| Crystal | Case | Method | Remark | Result |
|---|---|---|---|---|
| Rh(CH$_2$CHCH$_2$)$_2$ on Rh(111) | - | rev-vdW-DF2 | this method missed its lab check | formation energy relative to Rh(s), CH$_4$(g) and H$_2$(g) 4.95 eV |
| chlorine interstitial in low-density a-InGaZnO$_4$ with a density of 4.75 g cm⁻³ | relative to ½Cl$_2$ with E$_F$ at the conduction band minimum, for a site whose q = -1 configuration is chloride, Cl bridging Zn at 2.39 Å and In at 2.54 Å | DFT (r2SCAN) | a learned potential made the glass; not checked against measurements; one site in one model; includes a lasting rearrangement of the glass | formation energy in charge state -1 -2.42 eV |
| CH$_2$(ads) on Ru(0001) with an initial EtCp coverage of 1.9 per nm² | surface cell area 1.59 nm² | RPBE//rev-vdW-DF2 | the same calculation in rev-vdW-DF2 missed its lab check on clean surfaces | formation energy with CH$_4$(g) and H$_2$(g) as reference states 1.17 eV |
| NH$_2$NH on ethylbenzene-modified Mo(110) (1.7 ethylbenzene molecules nm⁻²) | 1.75 nm² cell, PhEt: ethylbenzene | RPBE//rev-vdW-DF2 | the same calculation in rev-vdW-DF2 missed its lab check on clean surfaces; the search may have missed a lower arrangement of the layer | formation energy with NH$_3$(g) and H$_2$(g) as reference states 0.99 eV |
| Si-terminated hexagonal MoSi$_2$(10$\bar{1}$1) with adsorbed MoF$_2$ | - | r²SCAN+rVV10//rev-vdW-DF2 | the same calculation in rev-vdW-DF2 missed its lab check | formation energy relative to Mo(s), HF(g) and H$_2$(g) -1.69 eV |
| CH$_3$CH$_2$C(O)CHCCC on Ir(211) | - | r²SCAN+rVV10//rev-vdW-DF2 | the same calculation in rev-vdW-DF2 missed its lab check | energy of formation from CH$_4$(g), H$_2$O(g) and H$_2$(g) 7.19 eV |